Computed values

Compound & Space group & System & Functional & Remark & Result \\
\hline
bond-breaking step MoI4* → MoI3* + I* on silicon-precovered molybdenum (110), 10.7 Si nm⁻² & - & lateral cell area: 1.12 nm² & harmonic transition-state theory on r²SCAN+rVV10//rev-vdW-DF2 & the same calculation in rev-vdW-DF2 missed its lab check on clean surfaces' barriers; may be too fast, as any rise to the separated fragments isn't counted & common logarithm of the reaction probability per molecule striking the surface from the gas at 300 °C 0.0 \\
alpha-Al2O3 & R-3c & Ga on Al's site next to Ge on Al's site, charge 0, spin 1/2, about C3 symmetry, nucleus: O with 2 Al at 1.84 to 1.85 Å, 1 Ga at 2.05 Å and 1 Ge at 2.12 Å, 2.12 Å from the atom with the most spin, mean of 3 alike & PBEsol on HSE06 geometries & this charge is never the stable one & isotropic ¹⁷O HFCC -54.4 MHz; A_dip(¹⁷O) (A∥ = A_iso + 2A_dip) -10.3 MHz; ¹⁷O quadrupolar coupling constant CQ 2.20 MHz; atomic spin population (Voronoi partitioning) 0.066 electrons \\
the reaction Ru(acac)2(CO)2(g) + 5 O2(g) → Ru(s) + 4 CO2(g) + 8 CO(g) + 7 H2(g) & - & acac: acetylacetonate & rev-vdW-DF2 & this method missed its lab check, putting depositions too far uphill & electronic reaction energy ΔEr -8.72 eV; ΔG at 200 °C with each gas at 1 bar -19.05 eV; ΔG at 300 °C with each gas at 1 bar -20.83 eV; ΔG at 400 °C with each gas at 1 bar -22.62 eV \\
RuTi & Pm-3m & Cd diffusing by the vacancy mechanism, Ru-site substitutional–vacancy pair, vacancy also on the Ru site & optB86b-vdW on r²SCAN geometries & not checked against measurements & vacancy–solute binding energy, positive for attraction 0.08 eV \\
a-SiO2 with F at an areal density of 4.1 × 10¹⁴ cm⁻² & - & etch step (*O)2SiF2 + FNO(g) → (*O)SiF3 + *ONO (FNO breaking the Si-O back bond; once the site has reacted with 1 HF), fourfold-coordinated Si, initially 1.56/1.57 Å from its F neighbors and 1.60/1.60 Å from its O neighbors, 1.60 Å bond dissociates, 1.45 nm² simulation cell & r²SCAN+rVV10 & one edge is a state of the slab's back; one patch of a glass that a learned potential made; one site of one small amorphous model; the surface is metastable, as it has a lower form & vacuum-referenced highest occupied eigenvalue of the slab prior to the step -8.84 eV; slab conduction band minimum (CBM) including surface states, relative to vacuum, before reaction -2.33 eV \\
wurtzite AlN alloyed with In and La at 4.17% and 4.17% of the cation sites, respectively & - & stress-free, one Al44In2La2N48 SQS, homogeneous ferroelectric reversal along the path through the layered-hexagonal nonpolar reference & DFT (LDA) & the same calculation in r2SCAN+rVV10 missed its lab check; real films switch at far lower fields & theoretical intrinsic coercivity from the steepest slope of the polarization-reversal path, forward 29.8 MV/cm; intrinsic Ec from the steepest slope of the path (backward) 29.4 MV/cm \\
m-zirconium dioxide & - & Pd substituting for Zr, net magnetization 1 μB (q = -1), 0 μB (q = -2), metastable geometry for q = -1 & HISS & the carrier changes its orbital on the way; from an extrapolated curve; such barriers missed their lab check, and real ones can be far lower & electron capture barrier Eb (classical, CCD, initial charge state q = -1) 0.84 eV \\
gaseous CCl3O & - & name: trichloromethoxy radical & binary-encounter-Bethe (BEB) theory on G0W0 levels//ωB97X-D3(BJ) & not checked against measurements & ⟨σ_ion v⟩ for Maxwellian electrons at kT_e = 2 eV 1.6e-16 m³/s; ⟨σ_ion v⟩ for Maxwellian electrons at kT_e = 3 eV 1.8e-15 m³/s; ⟨σ_ion v⟩ for Maxwellian electrons at kT_e = 5 eV 1.4e-14 m³/s; ⟨σ_ion v⟩ for Maxwellian electrons at kT_e = 10 eV 8.1e-14 m³/s \\
reaction Ni(CH2CHCH2)(Cp)* → Ni(Cp)* + CH2CHCH2* on Ni/Si-terminated NiSi(010) (axes b < a < c) & - & - & harmonic transition-state theory on optB88-vdW//rev-vdW-DF2 & the same calculation in rev-vdW-DF2 missed its lab check on barriers & log₁₀ of the forward rate constant kf (s⁻¹) at 200 °C 12.4; log₁₀ of the forward rate constant kf (s⁻¹) at 300 °C 12.4; log₁₀ of the forward rate constant kf (s⁻¹) at 400 °C 12.4; log10 kb (s⁻¹ per site, unit coverages) at 300 °C 0.3; common logarithm of the reaction probability per molecule striking the surface from the gas at 300 °C 0.0 \\
Si(111), with one CH3 on each top Si atom & - & surface C atom (bonded to 3 H, and to N of the adsorbate; 2.3 Å above the adsorbate-free surface's top heavy atom) beside reacted N2O (turned into CH3N2O (with CH3 from the slab, on Si)), coverage 0.87 per nm² & r²SCAN ΔSCF on r²SCAN+rVV10 geometries & other products may be lower & BE(C 1s) relative to E_vac of the surface prior to adsorption (single-line experimental calibration) 290.27 eV \\
4H-silicon carbide & - & Mn substituting for Si, 4H, Si_k site, q=-1, 4 unpaired e⁻, without carrier scattering, Nd = 1×10²⁰ cm⁻³, 300 K, single-mode relaxation-time approximation & r²SCAN + T-matrix and Boltzmann transport & this method missed its lab check on dopants that give free carriers; the defect's scattering is probably a little low; leaves out scattering by the defect's spin or reorientation; rough, as its electronic state depends on the k-points; sensitive to a small gap between the defect's levels & phonon frequency at 50% thermal conductivity accumulation 2.5 THz; phonon MFP at 50% thermal conductivity accumulation 1800 nm \\
amorphous In-Ga-Zn oxide (In:Ga:Zn = 1:2:1) & - & H atom (neighbours Zn at 1.61 Å (which has 4 O), Ga at 1.76 Å (3 O); nearest O at 2.53 and 2.68 Å) at an O vacancy holding one H (charge -1; as H on metal; the missing O was bonded to 2 Ga and 1 Zn; nearest metals Ga at 1.4 Å, Ga at 2.1 Å, Zn at 2.6 Å, Ga at 2.9 Å and Ga at 3.1 Å) & DFT (r2SCAN) & such values missed their lab check, which had only other elements; a learned potential made the glass; it may ionize in a larger cell; metals trap two of the electrons, and in HSE06 such forms are almost never as stable as charge +1 & C_Q(²H) 0.077 MHz; electric field gradient asymmetry parameter 0.15 \\
cobalt disilicide & Fm-3m & Ir diffusing by the vacancy mechanism, from Ir_Si plus V_Si, ground-state pair has Ir moved to the Co sublattice, rich-limit chemical potentials from the elements or vanishing vacancy formation energy, competing compounds neglected & optB86b-vdW on r²SCAN geometries & the same calculation in r2SCAN missed its lab check; an upper bound; a lower path may be missing; diffusion in real samples may be far faster & diffusion activation energy at the equilibrium vacancy concentration under Co-rich conditions 3.11 eV; diffusion activation energy at the equilibrium vacancy concentration under Si-rich conditions 3.78 eV \\
cubic Y2O3 & Ia-3 & Hf on Y's site, on the Y site with 6 O neighbours at a mean 2.28 Å, net spin 1 μB at charge 0 and 0 μB at charge -1, in a metastable form at charge 0 & DD-r²SCAN & a lower electronic state was found; such values missed their lab check & vertical optical transition energy for electron ionization at q = -1 1.95 eV \\
hydroxylated monoclinic HfO2(-111), with 2.3 terminal OH and 2.3 bridging OH per nm² & - & surface O atom (bonded to H and Hf, and to Al of the adsorbate; 0.1 Å above the adsorbate-free surface's top heavy atom) beside the adsorbed product of the step O-AlMe(OiPr)* + H2O → O-Al(OH)(OiPr)* + CH4 (earlier: AlMe2(OiPr) monomer binds at O-H and loses Me as CH4), coverage 0.76 per nm² & r²SCAN+rVV10 & the product may have lower forms & d(O–H) 0.96 Å; d(O–Hf) 2.20 Å; O(surface)-Al(adsorbate) bond distance 1.81 Å \\
silicon nitride & - & knocked-on silicon atom, β-Si3N4 structure, PKA coordinated by 4 N, 182-atom supercell, 0 K, recoil direction ~3° from [0001] and 31° from the direction to a bonded neighbor, impact parameter 0.1 Å with the Si atom 2.9 Å ahead & r²SCAN molecular dynamics & not checked against measurements & minimum recoil energy to leave any persistent lattice defect 102 eV \\
a-InGaO (In:Ga = 1:2) & - & O atom (bonded to 3 In and 1 Ga at 1.86 to 2.34 Å), melt-quench model no. 7, without defects & DFT (r2SCAN) & such values missed their lab check; a learned potential made the glass & ¹⁷O quadrupolar coupling constant C_Q -2.42 MHz; electric field gradient asymmetry parameter 0.64 \\
defect-free freestanding 1H-WSe2 monolayer with one P atom on it & - & - & r²SCAN+rVV10 & barely checked against measurements; a lower state that displaces an atom of the sheet isn't counted & BE at the most stable site (vs. gas-phase atom, positive if bound) 0.38 eV \\
gas-phase protonolysis TS for SiH2INH2 + NH3 → SiH2(NH2)2 + HI & - & reaction step 1 of 2 on the singlet potential energy surface & ωB97X-D3(BJ) & - & interatomic distance R(Si-I) for the bond cleaved during the reaction 2.78 Å; Mayer bond order of the reaction's scissile Si–I bond 0.68; interatomic distance R(H-N) for the bond cleaved during the reaction 1.02 Å; Mayer bond order of the reaction's scissile H–N bond 0.94; Si–N distance (bond formed in the reaction) 1.96 Å; Mayer bond order (MBO) of the Si–N bond created during the reaction 0.68 \\
the reaction SiHF2* → SiF2* + H* on Si/Ti-terminated Ti5Si3(0001) & - & - & harmonic transition-state theory on rev-vdW-DF2 & this method missed its lab check on barriers; the program warned about an electronic state & log₁₀ of the forward rate constant kf (s⁻¹) at 200 °C 9.8; log₁₀ of the forward rate constant kf (s⁻¹) at 300 °C 10.3; log₁₀ of the forward rate constant kf (s⁻¹) at 400 °C 10.7; log10 kb (s⁻¹ per site, unit coverages) at 300 °C 3.4 \\
zinc-blende Si0.5Ge0.5 & - & Ag substituting for Si, alloy with ordered site occupancy, spin-only moment 2 μ_B at charge state -1, 1 μ_B at charge state -2 & DD-r²SCAN & the spin is unsure; such values missed their lab check & structural relaxation energy of the q = -1 state from the atomic positions of the q = -2 state 0.09 eV; Huang–Rhys factor S for relaxation in charge state -1 from the geometry of charge state -2 7.1; accepting-mode phonon energy ħΩ for charge state -1, along the -1/-2 configuration coordinate 13 meV; structural relaxation energy of the q = -2 state from the atomic positions of the q = -1 state 0.10 eV; Huang–Rhys factor S for relaxation in charge state -2 from the geometry of charge state -1 8.0; accepting-mode phonon energy ħΩ for charge state -2, along the -1/-2 configuration coordinate 13 meV \\
bare AlN(10-10) & - & band of the symmetric N-C stretch of CH3 bonded to N (the lower in wavenumber of 2 such; one mode per cell) at the reacting site after the step Hf(NMe2)4 → Hf(NMe2)3* + NMe2*, A_cell = 0.9 nm² & DFT-PBEsol & not checked against measurements; the product may have lower forms & out-of-plane IR intensity per cell 2.3 km/mol \\
low-density amorphous structure of InGaZnO4 at 5.53 grams per cubic centimetre & - & O atom (bonded to 1 Ga and 2 Zn; 2.67 Å from the defect) at an O vacancy with one H 2.7 Å away (charge -1; as H on metal; the missing O was bonded to 2 In and 1 Zn; the metals nearest to the vacant site are Zn at 1.7 Å, In at 1.7 Å, In at 2.3 Å, Zn at 3.2 Å and In at 3.3 Å) & DFT (r2SCAN) & not checked against measurements; a learned potential made the glass; metals trap two of the electrons, and in HSE06 such forms are almost never as stable as charge +1; without the cell's charged background, about 0.2 eV higher per unit of positive charge; with the core hole its sign may differ & initial-state contribution to the O 1s binding energy shift from the average over O atoms in the defect-free film -0.10 eV; initial-state chemical shift of the O 1s XPS binding energy from the same atom's defect-free value -0.15 eV \\
amorphous In-Zn oxide (In:Zn = 2:1) & - & Zn atom (bonded to 4 O; 3.67 Å from the defect) at an O vacancy holding one H (charge -1; as H on metal; the missing O was bonded to 2 In and 2 Zn; nearest metals Zn at 1.8 Å, In at 1.8 Å, Zn at 2.3 Å, In at 2.3 Å and Zn at 3.3 Å) & DFT (r2SCAN) & not checked against measurements; a learned potential made the glass; the structure isn't a minimum in HSE06; it may ionize in a larger cell; metals trap two of the electrons, and in HSE06 such forms are almost never as stable as charge +1; without the cell's charged background, about 0.2 eV higher per unit of positive charge; with the core hole its sign may differ & initial-state contribution to the Zn 1s binding energy shift from the average over Zn atoms in the defect-free film 0.23 eV; initial-state chemical shift of the Zn 1s XPS binding energy from the same atom's defect-free value -0.08 eV \\
layered hexagonal phase of ZnO with hafnium on 2.08% of the cation sites and a compensating cation-vacancy concentration of 2.08% of those sites, constrained to stay flat & - & zero stress, one Zn46HfO48 special quasirandom structure (SQS) & DFT (LDA) & not checked against measurements & a-axis length 3.366 Å; c-axis lattice constant 4.464 Å \\
second transition state (TS2) in the mechanism by which HF cleaves the Ti–O bond of Ti(OH)3-OTi(OH)3 (a cluster representing TiO2) in water & - & 1 further explicit water, etchant at 1 mol/L, a path on which the metal first binds the new group; at this point: Ti-O breaks & ωB97M-V/SMD//B3LYP-D4 & - & Ti-O WBO (bond to leaving group) 0.07; intrinsic atomic orbital (IAO) charge on the Ti center 1.46 e; IAO partial charge of the leaving oxygen atom -0.77 e \\
gas-phase conversion of GeHF3 to GeF4 via protonolysis by HF with release of H2 & - & - & CCSD(T)//ωB97X-D3(BJ) & - & enthalpy of reaction at 298 K -34.4 kJ/mol \\
elementary step Al(C2H5)2F* + * → Al(C2H5)2* + F* on NiAl(100) with Al termination & - & - & harmonic transition-state theory on optB88-vdW//rev-vdW-DF2 & the same calculation in rev-vdW-DF2 missed its lab check on barriers & log₁₀ of the forward rate constant kf (s⁻¹) at 200 °C 9.2; log₁₀ of the forward rate constant kf (s⁻¹) at 300 °C 9.9; log₁₀ of the forward rate constant kf (s⁻¹) at 400 °C 10.4; log10 kb (s⁻¹ per site, unit coverages) at 300 °C 7.8; common logarithm of the reaction probability per molecule striking the surface from the gas at 300 °C 0.0 \\
the aqueous cleavage of the Zn-Se bond of Zn(OH)(H2O)2-SeH (a cluster model of ZnSe) by HCl & - & 3 further explicit waters, etchant at 1 mol/L, its parts already together, a path on which the metal first binds the new group & B3LYP-D4/C-PCM & this method missed its lab check; the metal has fewer neighbors than in many solids, so may react far more easily than its film; the metal may hold too few waters; ωB97M-V's barriers on metals are below measured ones & Gibbs energy change at 25 °C on going from the structure at the foot of the ωB97M-V barrier to the one at its top 56.5 kJ/mol \\
an extra Y atom in hydrogenated amorphous carbon (a-C:H) with 36% H & - & charge +1, mean over cells & PBEsol on r²SCAN geometries & not checked against measurements; the glass is a bond-switching model; may be too low, as a lower state was found; a lower path may be missing & ΔE‡ for 10 Å migration from the lowest-energy site 2.48 eV \\
O interstitial near the a-Al2O3/β-Ga2O3(-201) interface & - & 4.2 Å into the β-Ga2O3 from interface 1, bonded to 2 O at charge +2, bonded to 3 Ga at charge -2 & hybrid DFT (HSE06) & one site in one model; its depth differs with its charge; this method missed its lab check & thermodynamic transition level ε(+2/+1) relative to the β-Ga2O3 VBM 0.70 eV; transition level below conduction band of β-Ga2O3 (+2/+1) 3.50 eV; thermodynamic charge-state transition energy (+2/+1) measured from the valence band top of amorphous Al2O3 0.01 eV; energy from the +2/+1 transition level up to the amorphous Al2O3 CBM 5.43 eV; thermodynamic transition level ε(+1/0) relative to the β-Ga2O3 VBM 1.44 eV; transition level below conduction band of β-Ga2O3 (+1/0) 2.76 eV \\
titanium monosilicide & Pnma & freestanding [010]-oriented nanowire, 1.36 nm in diameter,, 36-atom Ti18Si18 repeat unit, axial transport at 300 K & RPBE on rescaled r²SCAN geometries & not checked against measurements; functionals differ widely on its moments & Sharvin conductance 4.16 G₀; ballistic electrical conductance divided by cross-section area 0.216 ×10¹⁵ S/m²; bulk-normalized ballistic conductance per area 0.856; conductivity relative to bulk at the same constant relaxation time 0.344; majority-spin fraction of the ballistic conductance 52 % \\